DFT results

With r2SCAN, we obtain for BaMg2Si2O7 (C2/c) (remark: without LO-TO splitting) a maximum zone-center phonon frequency (no LO-TO splitting) of 1041 cm-1.